amorphous InGaZnO4 of low density (4.75 g/cm³), O atom (bonded to 1 In, 1 Ga and 1 Zn; 3.17 Å from the defect) at an O vacancy holding two H (charge +2; as one H on metal and a hydroxyl; the missing O was bonded to 2 In and 1 Ga; nearest metals Ga at 1.7 Å, In at 2.0 Å, In at 2.4 Å, Ga at 3.3 Å and Zn at 3.8 Å) by DFT (r2SCAN) (remark: such values missed their lab check; a learned potential made the glass) → quadrupole coupling C_Q of ¹⁷O 5.03 MHz, field-gradient asymmetry η 0.88